DFT results

| Crystal | System | Method | Remark | Result |
|---|---|---|---|---|
| the aqueous cleavage of the Si-F bond of Si(OSiH3)3-F (a cluster model of fluorinated SiO2) by OH⁻ | 3 further explicit waters, etchant at 1 mol/L, associative path | ωB97M-V/C-PCM//B3LYP-D4 | this method missed its lab check; no saddle was found, so a constrained structure stands in for it | ΔG of TS1 for Si-O bond formation at 25 °C with respect to the separate reactants 48.2 kJ/mol |
| oxidation of the Ge–Si bond in the SiGe cluster model GeH2(SiH3)-SiH3 by HO2⁻ in water | extra explicit H2O: 2, etchant: 1 mol/L, reaction type: multistep oxidation | r2SCAN-D4/SMD//B3LYP-D4 | this method missed its lab check; the vibrations don't confirm a saddle | ΔG of TS1 for Si-O bond formation at 25 °C with respect to the separate reactants 32.7 kJ/mol |
| reaction of the OH⁻ anion with SiF3–OSi(OH)F2 (model compound for SiO2) that cleaves the Si–O linkage in water | explicit solvation by 3 further H2O, 1 mol dm⁻³ etchant, by an associative mechanism | r2SCAN-D4/SMD//B3LYP-D4 | this method missed its lab check; no saddle was found, so a constrained structure stands in for it | ΔG of TS1 for Si-O bond formation at 25 °C with respect to the separate reactants -41.6 kJ/mol |
| aqueous-phase attack of the NH2O⁻ ion that cleaves the Si–N bond of SiF3-N(SiH3)2 (a cluster representing silicon nitride) | explicit solvation by 3 further H2O, 1 mol dm⁻³ etchant, by an associative mechanism | PBE0-D3(BJ)/SMD//B3LYP-D4 | this method missed its lab check; no saddle was found, so a constrained structure stands in for it; in ωB97M-V/SMD it lies below a neighboring minimum, so is no barrier from that side | ΔG of TS1 for Si-N bond formation at 25 °C with respect to the separate reactants 33.1 kJ/mol |
| aqueous cleavage of the Si-H bond of Si(SiH3)(PH2)(OH)-H (a cluster model of silicon with phosphorus) by water | associative mechanism, in pure water, 3 extra water molecules treated explicitly | ωB97M-V/SMD//B3LYP-D4 | this method missed its lab check; in ωB97M-V/SMD it lies below a neighboring minimum, so is no barrier from that side | relative Gibbs free energy of TS1 (Si-O bond forming and 2 H transfers, 25 °C, separated reactants set to zero) 80.6 kJ/mol |
| aqueous cleavage of the Hf-N bond of Hf(NH2)3-NHHf(NH2)3 (a cluster model of a nitrogen-rich nitride of Hf) by HCl | 3 additional explicit water molecules, 1 M preassociated etchant, incoming ligand binds to the metal first | r2SCAN-D4/SMD//B3LYP-D4 | this method missed its lab check; the vibrations don't confirm a saddle; includes the metal's uptake of water; the metal may hold too few waters; forms with a further bridge, which can be much lower, were left out | ΔG of TS1 for Hf-Cl bond formation at 25 °C with respect to the separate reactants -410.8 kJ/mol |
| oxidative reaction of H2O2 with the Si–H bond of Si(GeH3)3–H (a molecular model of SiGe) in aqueous medium | extra explicit H2O: 3, etchant: 1 mol/L, reaction type: multistep oxidation | ωB97M-V/C-PCM//B3LYP-D4 | this method missed its lab check; in ωB97M-V/SMD it lies below a neighboring minimum, so is no barrier from that side | relative Gibbs free energy of TS1 (Si-O bond forming and 2 H transfers, 25 °C, separated reactants set to zero) 107.4 kJ/mol |
| wet-etch step in which H3PO4 in water breaks the Si-O bond of the SiO2 cluster model Si(OSiH3)(OH)F-OSiH3 | explicit solvation by 3 further H2O, 1 mol dm⁻³ etchant, by an associative mechanism | ωB97M-V/C-PCM//B3LYP-D4 | this method missed its lab check; in ωB97M-V/SMD it lies below a neighboring minimum, so is no barrier from that side | ΔG of TS1 for Si-O bond formation at 25 °C with respect to the separate reactants 33.0 kJ/mol |
| the aqueous cleavage of the Si-O bond of Si(OSiH3)2(CH3)-OSiH3 (a cluster model of a low-k organosilicate) by water (helped by H3PO4) | 3 further explicit waters, etchant at 1 mol/L, associative path | ωB97M-V/SMD//B3LYP-D4 | this method missed its lab check; in ωB97M-V/SMD it lies below a neighboring minimum, so is no barrier from that side | relative Gibbs free energy of TS1 (Si-O bond forming and 2 H transfers, 25 °C, separated reactants set to zero) 103.5 kJ/mol |
| reaction of the OH⁻ anion with SiH2F–GeH3 (model compound for SiGe) that cleaves the Si–Ge linkage in water | explicit solvation by 3 further H2O, 1 mol dm⁻³ etchant, by an associative mechanism | LC-ωPBE-D3(BJ)/SMD//B3LYP-D4 | this method missed its lab check; no saddle was found, so a constrained structure stands in for it; in ωB97M-V/SMD it lies below a neighboring minimum, so is no barrier from that side | first transition-state free energy with respect to infinitely separated reactants (silicon–oxygen bond formation and hydrogen transfer, 25 °C) 31.9 kJ/mol |
| hydrolysis of the Si–Cl bond in SiH2(SiH3)–Cl (a cluster model of halogen-etched silicon) in aqueous solution | associative mechanism, in pure water, 3 extra water molecules treated explicitly | r2SCAN-D4/SMD//B3LYP-D4 | this method missed its lab check; no saddle was found, so a constrained structure stands in for it | ΔG of TS1 for Si-O bond formation at 25 °C with respect to the separate reactants 23.3 kJ/mol |
| Hf–O bond-breaking reaction of the HfO2 model cluster Hf(OH)3-OHf(OH)3 with HO2⁻ (O–O bond retained) in water | pathway with the entering group first bound to the metal, at 1 M etchant with 3 more explicit waters | ωB97M-V/SMD//B3LYP-D4 | this method missed its lab check; in ωB97M-V/SMD it lies below a neighboring minimum, so is no barrier from that side; includes the metal's uptake of water; the metal may hold too few waters; forms with a further bridge, which can be much lower, were left out | ΔG of TS1 for Hf-O bond formation at 25 °C with respect to the separate reactants -115.9 kJ/mol; relative Gibbs energy of TS2 (hydrogen transfer, 25 °C, separated reactants as zero) -150.3 kJ/mol |
| NH3-mediated Si–O bond hydrolysis in SiF3–OSiH3 (SiO2 cluster model) in water | explicit solvation by 3 further H2O, 1 mol dm⁻³ etchant, by an associative mechanism | r2SCAN-D4/SMD//B3LYP-D4 | this method missed its lab check; no saddle was found, so a constrained structure stands in for it; in ωB97M-V/SMD it lies below a neighboring minimum, so is no barrier from that side | ΔG of TS1 for Si-O bond formation at 25 °C with respect to the separate reactants 25.9 kJ/mol |
| SiF3–OSi(OH)F2 + H2O (aqueous Si–O cleavage, SiO2 cluster model) | associative mechanism, in pure water, 3 extra water molecules treated explicitly | ωB97M-V/C-PCM//B3LYP-D4 | this method missed its lab check; no saddle was found, so a constrained structure stands in for it; in ωB97M-V/SMD it lies below a neighboring minimum, so is no barrier from that side | ΔG of TS1 for Si-O bond formation at 25 °C with respect to the separate reactants 14.3 kJ/mol |
| the aqueous oxidation of the Si-Si bond of Si(OSiH3)(SiH3)2-SiH3 (a cluster model of silicon under its native oxide) by H2O2 | 3 further explicit waters, etchant at 1 mol/L, multistep oxidation | PBE0-D3(BJ)/SMD//B3LYP-D4 | this method missed its lab check; in ωB97M-V/SMD it lies below a neighboring minimum, so is no barrier from that side | relative Gibbs free energy of TS1 (Si-O bond forming and 2 H transfers, 25 °C, separated reactants set to zero) 81.0 kJ/mol |
| oxidation of the Si–Ge bond in the SiGe cluster model SiH(GeH3)(SiH3)-GeH3 by H2O2 in aqueous solution | extra explicit H2O: 3, etchant: 1 mol/L, reaction type: multistep oxidation | ωB97M-V/C-PCM//B3LYP-D4 | this method missed its lab check; in ωB97M-V/SMD it lies below a neighboring minimum, so is no barrier from that side | relative Gibbs free energy of TS1 (Si-O bond forming and 2 H transfers, 25 °C, separated reactants set to zero) 111.3 kJ/mol |
| wet-etch step in which HF in water breaks the Ge-Si bond of the SiGe cluster model GeH(OH)2-SiH3 | explicit solvation by 3 further H2O, 1 mol dm⁻³ etchant, by an associative mechanism | DLPNO-CCSD(T)/CBS//B3LYP-D4 plus ωB97M-V/SMD solvation | this method missed its lab check; in ωB97M-V/SMD it lies below a neighboring minimum, so is no barrier from that side | relative Gibbs free energy of TS1 (Ge-F bond forming and 2 H transfers, 25 °C, separated reactants set to zero) 64.6 kJ/mol; Gibbs free energy of TS3 (2 H transfers) relative to the separated reactants at 25 °C 160.2 kJ/mol |
| aqueous-phase Si–H hydrolysis by H2O in the Si(SiH3)(OH)2-H cluster model of Si | associative mechanism, in pure water, 3 extra water molecules treated explicitly | ωB97M-V/C-PCM//B3LYP-D4 | this method missed its lab check; in ωB97M-V/SMD it lies below a neighboring minimum, so is no barrier from that side | relative Gibbs free energy of TS1 (Si-O bond forming and 2 H transfers, 25 °C, separated reactants set to zero) 93.6 kJ/mol |
| the aqueous cleavage of the Si-O bond of SiF3-OSi(NH2)3 (a cluster model of silicon oxynitride) by F⁻ | 3 further explicit waters, etchant at 1 mol/L, associative path | r2SCAN-D4/SMD//B3LYP-D4 | this method missed its lab check; no saddle was found, so a constrained structure stands in for it; in ωB97M-V/SMD it lies below a neighboring minimum, so is no barrier from that side | ΔG of TS1 for Si-F bond formation at 25 °C with respect to the separate reactants 26.7 kJ/mol |
| reaction of the OH⁻ anion with Si(GeH3)F2–GeH3 (model compound for SiGe) that cleaves the Si–Ge linkage in water | explicit solvation by 3 further H2O, 1 mol dm⁻³ etchant, by an associative mechanism | LC-ωPBE-D3(BJ)/SMD//B3LYP-D4 | this method missed its lab check; in ωB97M-V/SMD it lies below a neighboring minimum, so is no barrier from that side | relative Gibbs free energy of TS1 (Si-O bond forming and 2 H transfers, 25 °C, separated reactants set to zero) 39.7 kJ/mol |
| the aqueous cleavage of the Si-Si bond of Si(SiH3)F2-SiH3 (a cluster model of silicon) by F⁻ | 3 further explicit waters, etchant at 1 mol/L, associative path | ωB97M-V/C-PCM//B3LYP-D4 | this method missed its lab check; no saddle was found, so a constrained structure stands in for it; in ωB97M-V/SMD it lies below a neighboring minimum, so is no barrier from that side | ΔG of TS1 for Si-F bond formation at 25 °C with respect to the separate reactants 31.0 kJ/mol |
| the aqueous cleavage of the Si-O bond of Si-OH at a corner of the cage Si4O6, whose other corners bear H (a cluster model of SiO2) by H3PO4 | 3 further explicit waters, etchant at 1 mol/L, associative path | r2SCAN-D4/SMD//B3LYP-D4 | this method missed its lab check; in ωB97M-V/SMD it lies below a neighboring minimum, so is no barrier from that side | ΔG of TS1 for Si-O bond formation at 25 °C with respect to the separate reactants 32.1 kJ/mol |
| the aqueous cleavage of the Si-N bond of Si(NH2)F2-NH2 (a cluster model of silicon nitride) by water | 3 further explicit waters, in pure water, associative path | r2SCAN-D4/SMD//B3LYP-D4 | this method missed its lab check; in ωB97M-V/SMD it lies below a neighboring minimum, so is no barrier from that side | ΔG of TS1 for Si-O bond formation at 25 °C with respect to the separate reactants 27.6 kJ/mol; relative Gibbs energy of TS2 (hydrogen transfer, 25 °C, separated reactants as zero) 22.2 kJ/mol; Gibbs free energy of TS3 (2 H transfers) relative to the separated reactants at 25 °C 16.6 kJ/mol |
| aqueous cleavage of the Si-H bond of Si(OSiH3)(SiH3)2-H (a cluster model of silicon's native oxide) by F⁻ | explicit solvation by 3 further H2O, 1 mol dm⁻³ etchant, by an associative mechanism | ωB97M-V/C-PCM//B3LYP-D4 | this method missed its lab check; no saddle was found, so a constrained structure stands in for it | ΔG of TS1 for Si-F bond formation at 25 °C with respect to the separate reactants 48.1 kJ/mol |